Calculated properties

* CuGa2Sc2 [P4/mbm, no. 127]: DFT (r2SCAN) number of 4p electrons per gallium atom in filled states 2.6, occupied Ga 4p band centre relative to E_F -2.38 eV
* In2PdPtTi2 [P-6m2, no. 187]: DFT (r2SCAN) Fermi-level density of states g(E_F) in the presence of SOC 0.50 per eV per atom